[PBEsol] AuNiAl₂ in P3m1, no. 156: volume = 14.7 Å³ per atom
[LDA] titanium monotelluride (TiTe) in Cmcm, no. 63: calculated band gap = 0.00 eV
[r2SCAN] Ca2OS in I-42d: density = 2.580 g/cm³, mean distance to the nearest neighbour = 2.384 Å, lattice constant a = 6.489 Å, lattice constant c = 7.837 Å, mean distance from the Ca site to its 2 nearest neighbours = 2.254 Å
[HSE06+D3(BJ)] C₄H₈Cl₂N₈Zn in P2₁/c, no. 14, under 3 GPa pressure: electron effective mass = 2.09 electron masses
[SevenNet-l3i5 (machine-learned potential)] CoNi₄ in I4/mmm, no. 139 (remark: without LO-TO splitting): highest zone-center phonon = 330 cm⁻¹
[r2SCAN] Fe₂NiPd in P4/nmm, no. 129 (remark: without LO-TO splitting): highest zone-center phonon = 291 cm⁻¹
[PET-MAD-S 1.6+D3(BJ) (machine-learned potential)] CdZn₃Se₃Te in Ima2, no. 46: volume = 25.2 Å³ per atom
[SevenNet-l3i5 (machine-learned potential)] IrBi₂ in C2/m, no. 12: lowest optical phonon at the zone centre (negative if imaginary) = 41.12 cm⁻¹
[LDA (VWN)] Sc₃CoPt₂ in P4/mmm, no. 123, under 12 GPa pressure: density of states within about 0.2 eV of the Fermi level = 0.649 states/eV per atom, spin polarisation near the Fermi level = -2.60 %
[RPA@r2SCAN] NbWMn2 in Fm-3m: formation energy = 0.00 eV per atom
[HSE06] TaCo₂ in Fd-3m, no. 227, ε_biax = -1.5% in the (001) plane: magnetic moment = 1.01 μB per atom
[r2SCAN] Cu₂MnHfS₄ in I-42m, no. 121: electron effective mass = 1.00 electron masses